DFT results

Calculations on a film, in (110) orientation, of MgF2 (magnesium fluoride) (ca. 10 Å thick, outermost fluorine exchanged for bromine) with r2SCAN+D3(BJ)-ATM yield an IP of 5.15 eV.